Calculated properties

KTlCl2 (P-3m1), (10-10) surface, 15.0 Å film by SCAN → ionization potential (IP) 6.39 eV
ordered W₀.₅Mo₀.₅Te₁.₅Se₀.₅, freestanding sheet by optB88-vdW (remark: doubtful) → work function 4.75 eV
Mg₅Al₃ (Amm2) by PBE → average volume per atom 20.1 Å³/atom
Cd2SSe (P4/mmm), neutral Cd vacancy (next to 2 S and 4 Se), 32-atom cell, from the pure elements by PET-MAD-S 1.6 (machine-learned potential) → E_form 2.34 eV
W₂CuAl₅ (P4/mmm), In incorporated on the Al sublattice (next to 6 Al, 2 Cu and 4 W), 1 of 20 replaced by PBEsol → unit-cell edge length a 3.768 Å, cell parameter along the c axis 8.237 Å, average nearest-neighbor distance at the 12-coordinate dopant site 2.801 Å, per-atom volume change ΔV/V_0 1.358 %
TiGaO₃ (R3c) by PBEsol → total magnetic moment per atom 0.20 μ_B/atom
ordered Sc₀.₂₅Al₀.₇₅N (Pm3̄m) by PBEsol → average volume per atom 9.2 Å³/atom
hcp aluminium(101̄0) slab, film thickness 9.8 Å by PBE → work function 4.12 eV; vs lab value: Al (phase not stated): work function 4.2 eV (value at 0 K)
PbBi, (110) film, about 12 Å thick ({100} on the underlying cubic axes), with Zn for the outermost Pb by PBE (remark: doubtful) → electronic DOS in a window of about ±0.2 eV centered on the Fermi energy 0.567 states/eV per atom
Al₃BAs₄ (R3m) by r2SCAN → unit-cell edge length a 3.869 Å, cell parameter along the c axis 38.29 Å
corundum-type indium sulphide(0001) slab, film thickness 8.8 Å by LDA (remark: doubtful: it includes the strain energy of another functional's geometry) → surface energy γ 0.18 J/m2
orthorhombic tritantalum pentanitride(001) slab, film thickness 20.7 Å by r2SCAN → conduction band minimum below the vacuum level 3.40 eV